{"compound": "(110)-oriented RbKBrI surface", "space_group": "P4/mmm, no. 123", "system": "10.6 Å thin film", "method": "GGA-PBE", "surface energy γ [J/m^2]": 0.1}
{"compound": "SnSiO₄", "space_group": "C222₁, no. 20", "system": "N_{O} (site 1 of 2), 1 in every 16 substituted", "method": "GGA-PBE", "energy of substitution [eV]": 4.9}
{"compound": "FeNiO₂", "space_group": "P4/mmm, no. 123", "method": "revTPSS", "magnetic moment per atom [Bohr magnetons per atom]": 1.5}
{"compound": "In4AsSb2P", "space_group": "Pm", "method": "LDA", "longitudinal acoustic velocity (polycrystalline average) [km s⁻¹]": 3.890, "transverse wave speed c_T in a polycrystalline solid [km s⁻¹]": 2.051, "elastic Debye temperature θ_D [K]": 219.9}
{"compound": "W₂S₃Se", "space_group": "P3m1, no. 156", "system": "Fe_{W} (next to 6 S), +1% biaxial strain in the (0001) plane, 1/8 doping", "method": "r²SCAN+rVV10", "energy of substitution [eV]": 3.0}
{"compound": "WMoO₆", "space_group": "P4mm, no. 99", "system": "v_{O}⁰ (next to 1 Mo), 32 atoms/cell", "method": "GGA-PBEsol", "remark": "doubtful", "net magnetic moment of the simulation cell (spin only) [Bohr magnetons]": 0.444, "maximum local spin moment [Bohr magnetons]": 0.148}
{"compound": "1T-TiSe2", "space_group": "P-3m1", "method": "LDA", "remark": "doubtful: it includes the strain energy of another functional's geometry", "ΔH_f [eV per atom]": -1.2}
{"compound": "BaSrTi₂O₆ (BST50)", "space_group": "Amm2, no. 38", "system": "N_{O} (site 1 of 4), 1 in every 18 substituted", "method": "GGA-PBE", "remark": "doubtful: it includes the strain energy of another functional's geometry", "energy of substitution [eV]": 4.9}
{"compound": "Li₂TaNbO₆", "space_group": "R3, no. 146", "method": "PET-OMat-S (machine-learned potential)", "bulk modulus B [GPa]": 115}
{"compound": "CuNiZn2", "space_group": "P4/mmm", "method": "GGA-PBEsol", "V/N [Å3/atom]": 12}
{"compound": "PbGe", "space_group": "F4̄3m, no. 216", "system": "Sb_{Ge}, 1 in every 16 substituted", "method": "GGA-PBE", "density of electronic states g(E) within roughly 0.4 eV on either side of the Fermi level [states/eV per atom]": 0.207}
{"compound": "Sn₃S₂Se₄", "space_group": "Cm, no. 8", "method": "LDA", "ΔH_f [eV per atom]": -0.4}
{"compound": "Cu2MnSn", "space_group": "Ama2", "system": "(100) surface, 8.5 Å film", "method": "GGA-PBEsol", "remark": "not the ground state", "work function [eV]": 4.5}
{"compound": "MnSb (manganese antimonide)", "space_group": "P6₃/mmc, no. 194", "system": "(112̄0) slab, 8.0 Å thin film", "method": "WC", "magnetic moment per atom [Bohr magnetons per atom]": 1.6}
{"compound": "rutile TiO2", "space_group": "P42/mnm", "system": "neutral O vacancy, under -1% of biaxial strain in the (001) plane, 48-atom cell, O-rich", "method": "MACE-MPA-0 (machine-learned potential)", "formation energy [eV]": 4.0}
{"compound": "Ba₂MgInGe₂", "space_group": "Pmm2, no. 25", "method": "GGA-PBE", "density of electronic states g(E) within roughly 0.4 eV on either side of the Fermi level [states/eV per atom]": 0.452}
{"compound": "LiSbSe₂", "space_group": "P4/nmm, no. 129", "system": "ultrathin sheet, 2 monolayers", "method": "PBE+D3", "cleaving energy [J/m^2]": 0.6}
{"compound": "(110)-oriented zinc-blende ZnTe surface", "system": "13.1 Å thin film", "method": "bond-order (force field)", "surface energy γ [J/m^2]": 0.7, "experiment": "surface energy 0.56 J/m² ((110) face, fracture energy, fracture experiments)"}
{"compound": "(112̄0)-oriented GaAlO₃ surface", "space_group": "R3c, no. 161", "system": "9.9 Å thin film", "method": "GGA-PBE", "mean NN distance [Å]": 1.871, "film thickness t from the outermost nuclear positions [Å]": 9.453, "min. internuclear distance [Å]": 1.769}
{"compound": "Cd2ZnTe3", "space_group": "P3m1", "system": "(11-20) surface, 4.6 Å film", "method": "rev-vdW-DF2", "ionization potential [eV]": 5.6}
{"compound": "In6AsSb5", "space_group": "Cm", "method": "PET-OMat-S (machine-learned potential)", "ΔH_f [eV per atom]": -0.1}
{"compound": "HfNbAlC", "space_group": "P-3m1", "system": "Ti substituting for Hf, 1 in 8", "method": "GGA-PBEsol", "energy of substitution [eV]": 0.0}
{"compound": "B19 WIr", "space_group": "Pmma", "system": "(100) surface, 6.7 Å film", "method": "r²SCAN", "density of electronic states g(E) within roughly 0.2 eV on either side of the Fermi level [states/eV per atom]": 0.901}
{"compound": "(0001)-oriented α-quartz silicon dioxide surface", "system": "5.5 Å thin film", "method": "GGA-PBE", "ionization potential [eV]": 8.2, "experiment": "SiO2 (amorphous): ionisation energy 9.4 eV"}